DFT results

DFT-r2SCAN gives CoY3Zn2 [Pnma, orthorhombic] a 4d orbital population per Y atom (occupied states) of 2.4, a barycentre of the filled part of the Y 4d band referenced to the Fermi energy of -1.63 eV, a 3d orbital population per Co atom (occupied states) of 7.8, a barycentre of the filled part of the Co 3d band referenced to the Fermi energy of -1.94 eV, a 3d orbital population per Zn atom (occupied states) of 9.9 and a barycentre of the filled part of the Zn 3d band referenced to the Fermi energy of -7.18 eV.
r2SCAN+rVV10 predicts that C16H22N2O20P4Zn3 [P-1, triclinic] has a 2p orbital population per N atom (occupied states) of 3.4, an occupied N 2p band centre relative to the VBM of -6.85 eV, a 1s orbital population per H atom (occupied states) of 0.5, an occupied H 1s band centre relative to the VBM of -6.27 eV, a 3d orbital population per Zn atom (occupied states) of 10 and an occupied Zn 3d band centre relative to the VBM of -4.00 eV.
r2SCAN+rVV10 predicts that C10H6CuN4NiS4 [P42/mmc, tetragonal] has a 2p orbital population per N atom (occupied states) of 3.1, an occupied N 2p band centre relative to the VBM of -6.13 eV, a 1s orbital population per H atom (occupied states) of 0.6, an occupied H 1s band centre relative to the VBM of -8.12 eV, a 3p orbital population per S atom (occupied states) of 4.3 and an occupied S 3p band centre relative to the VBM of -3.63 eV.
DFT-r2SCAN predicts that GaAlTeO6 [P42nm] has a 4s orbital population per Ga atom (occupied states) of 0.5, an occupied Ga 4s band centre relative to the VBM of -6.57 eV, a 4p orbital population per Ga atom (occupied states) of 0.7, an occupied Ga 4p band centre relative to the VBM of -4.47 eV, a 3p orbital population per Al atom (occupied states) of 0.7 and an occupied Al 3p band centre relative to the VBM of -4.52 eV.
DFT-r2SCAN predicts that Hf3Zr3MnBi2 [P-62m] has a 6s orbital population per Bi atom (occupied states) of 1.6, a barycentre of the filled part of the Bi 6s band referenced to the Fermi energy of -11.90 eV, a 6p orbital population per Bi atom (occupied states) of 3.6 and a barycentre of the filled part of the Bi 6p band referenced to the Fermi energy of -3.62 eV.
DFT-r2SCAN gives CoSiTi [P-62m, hexagonal] a 3d orbital population per Ti atom (occupied states) of 3.0, a barycentre of the filled part of the Ti 3d band referenced to the Fermi energy of -2.58 eV, a 3d orbital population per Co atom (occupied states) of 7.9, a barycentre of the filled part of the Co 3d band referenced to the Fermi energy of -2.57 eV, a 3p orbital population per Si atom (occupied states) of 3.1 and a barycentre of the filled part of the Si 3p band referenced to the Fermi energy of -4.18 eV.
DFT-r2SCAN gives ZnAl2B28 [P1] a 3d orbital population per Zn atom (occupied states) of 10, an occupied Zn 3d band centre relative to the VBM of -7.56 eV, a 3p orbital population per Al atom (occupied states) of 1.3, an occupied Al 3p band centre relative to the VBM of -7.82 eV, a 2p orbital population per B atom (occupied states) of 2.4 and an occupied B 2p band centre relative to the VBM of -5.00 eV.
r2SCAN+rVV10 predicts that S3Sb16Se21 [P-1, triclinic] has a 5s orbital population per Sb atom (occupied states) of 1.9, an occupied Sb 5s band centre relative to the VBM of -8.31 eV, a 5p orbital population per Sb atom (occupied states) of 2.5, a 4p orbital population per Se atom (occupied states) of 4.5, an occupied Se 4p band centre relative to the VBM of -2.47 eV and a 3p orbital population per S atom (occupied states) of 4.6.
r2SCAN+rVV10 predicts that Br4Cs3K [Cmmm, orthorhombic] has a 5p orbital population per Cs atom (occupied states) of 6.0, an occupied Cs 5p band centre relative to the VBM of -6.26 eV, a 3p orbital population per K atom (occupied states) of 6.0, an occupied K 3p band centre relative to the VBM of -11.67 eV, a 4p orbital population per Br atom (occupied states) of 5.8 and an occupied Br 4p band centre relative to the VBM of -0.36 eV.
r2SCAN+rVV10 predicts that CaN2F2 [C2/m] has a 2p orbital population per N atom (occupied states) of 3.0, an occupied N 2p band centre relative to the VBM of -3.11 eV, a 2p orbital population per F atom (occupied states) of 5.8 and an occupied F 2p band centre relative to the VBM of -0.71 eV.
DFT-r2SCAN predicts that In3AsS2 [Immm] has a 5s orbital population per In atom (occupied states) of 1.3, a barycentre of the filled part of the In 5s band referenced to the Fermi energy of -5.09 eV, a 5p orbital population per In atom (occupied states) of 1.4, a 4s orbital population per As atom (occupied states) of 1.6, a barycentre of the filled part of the As 4s band referenced to the Fermi energy of -11.08 eV and a 4p orbital population per As atom (occupied states) of 3.7.
DFT-r2SCAN gives BiCu2Y5 [I4/mcm, tetragonal] a 6p orbital population per Bi atom (occupied states) of 3.8 and a barycentre of the filled part of the Bi 6p band referenced to the Fermi energy of -3.01 eV.
DFT-r2SCAN predicts that Al4Pd5Zr [P4/mmm, tetragonal] has a 4d orbital population per Zr atom (occupied states) of 3.0, a barycentre of the filled part of the Zr 4d band referenced to the Fermi energy of -1.96 eV, a 4d orbital population per Pd atom (occupied states) of 9.3, a barycentre of the filled part of the Pd 4d band referenced to the Fermi energy of -4.05 eV, a 3p orbital population per Al atom (occupied states) of 2.2 and a barycentre of the filled part of the Al 3p band referenced to the Fermi energy of -4.27 eV.
DFT-r2SCAN predicts that Dy3CuSnS7 [P63] has a 5d orbital population per Dy atom (occupied states) of 1.8, a 3d orbital population per Cu atom (occupied states) of 9.7, an occupied Cu 3d band centre relative to the VBM of -1.73 eV, a 5s orbital population per Sn atom (occupied states) of 1.2, an occupied Sn 5s band centre relative to the VBM of -8.72 eV and a 5p orbital population per Sn atom (occupied states) of 1.9.
DFT-r2SCAN predicts that FeHfSn [Cmcm, orthorhombic] has a 5p orbital population per Sn atom (occupied states) of 3.0 and a barycentre of the filled part of the Sn 5p band referenced to the Fermi energy of -3.70 eV.
DFT-r2SCAN predicts that Al6LaPd4 [P-6m2, hexagonal] has a 5d orbital population per La atom (occupied states) of 2.2, a barycentre of the filled part of the La 5d band referenced to the Fermi energy of -2.40 eV, a 4f orbital population per La atom (occupied states) of 0.2, a barycentre of the filled part of the La 4f band referenced to the Fermi energy of -1.96 eV, a 4d orbital population per Pd atom (occupied states) of 9.3 and a barycentre of the filled part of the Pd 4d band referenced to the Fermi energy of -3.92 eV.
DFT-r2SCAN predicts that CoLa8Rh2Ru [P2/m, monoclinic] has a 5d orbital population per La atom (occupied states) of 2.1, a barycentre of the filled part of the La 5d band referenced to the Fermi energy of -1.78 eV, a 4f orbital population per La atom (occupied states) of 0.2, a barycentre of the filled part of the La 4f band referenced to the Fermi energy of -1.89 eV, a 3d orbital population per Co atom (occupied states) of 8.0 and a barycentre of the filled part of the Co 3d band referenced to the Fermi energy of -1.67 eV.
DFT-r2SCAN predicts that H12K2N6Zr [R-3c, rhombohedral] has a 1s orbital population per H atom (occupied states) of 0.4 and an occupied H 1s band centre relative to the VBM of -6.00 eV.
DFT-r2SCAN gives Pd4In3Al [P4/mmm] a 4d orbital population per Pd atom (occupied states) of 9.4, a barycentre of the filled part of the Pd 4d band referenced to the Fermi energy of -3.50 eV, a 5s orbital population per In atom (occupied states) of 1.0, a barycentre of the filled part of the In 5s band referenced to the Fermi energy of -6.83 eV, a 5p orbital population per In atom (occupied states) of 2.1 and a barycentre of the filled part of the In 5p band referenced to the Fermi energy of -3.96 eV.
DFT-r2SCAN gives CaWB4 [Pbam] a 5d orbital population per W atom (occupied states) of 4.8, a barycentre of the filled part of the W 5d band referenced to the Fermi energy of -3.63 eV, a 2p orbital population per B atom (occupied states) of 2.6 and a barycentre of the filled part of the B 2p band referenced to the Fermi energy of -4.11 eV.
DFT-r2SCAN predicts that Ca2MgO6Ta [P21/c, monoclinic] has a 5d orbital population per Ta atom (occupied states) of 2.4, a barycentre of the filled part of the Ta 5d band referenced to the Fermi energy of -3.28 eV, a 2p orbital population per O atom (occupied states) of 5.1 and a barycentre of the filled part of the O 2p band referenced to the Fermi energy of -1.76 eV.
r2SCAN+rVV10 gives CsRbSb2Zn2 [P-3m1, trigonal] a 5s orbital population per Sb atom (occupied states) of 1.8, an occupied Sb 5s band centre relative to the VBM of -8.94 eV, a 5p orbital population per Sb atom (occupied states) of 4.6 and an occupied Sb 5p band centre relative to the VBM of -1.85 eV.
DFT-r2SCAN predicts that LaPdHg [P-62m] has a 5d orbital population per La atom (occupied states) of 2.3, a barycentre of the filled part of the La 5d band referenced to the Fermi energy of -2.27 eV, a 4f orbital population per La atom (occupied states) of 0.2, a barycentre of the filled part of the La 4f band referenced to the Fermi energy of -1.91 eV, a 4d orbital population per Pd atom (occupied states) of 9.3 and a barycentre of the filled part of the Pd 4d band referenced to the Fermi energy of -3.11 eV.
DFT-r2SCAN predicts that Pd2Pt2S3Se [P-4m2, tetragonal] has a 4d orbital population per Pd atom (occupied states) of 9.0, a barycentre of the filled part of the Pd 4d band referenced to the Fermi energy of -2.62 eV, a 5d orbital population per Pt atom (occupied states) of 8.7, a barycentre of the filled part of the Pt 5d band referenced to the Fermi energy of -2.69 eV, a 4p orbital population per Se atom (occupied states) of 4.4 and a barycentre of the filled part of the Se 4p band referenced to the Fermi energy of -3.45 eV.